First-principles data

crystal	symmetry	case	method	E_vac − E_CBM [eV]
Cu2CdGeSeS3(010) slab	Cm	terminated by a half-occupied layer of CuS, with CuS beneath, from the bulk band edges	DFT-r2SCAN	5.0
Sr2PO3N	Pnma	(010) surface, ending in O over Sr2PON, from the bulk band edges	DFT-r2SCAN	0.6
Ba2Ni2ClF7	P21/m	(010) surface, ending in half a plane of F over Ba2Ni2ClF, from the bulk band edges	DFT-HSE06	2.2
La3VO5(OH)3(12-1) slab	P21/m	terminated by H (out of VOH), with O, H, O2H, O, VO (out of VOH) and La beneath, from the bulk band edges	r²SCAN+U	1.9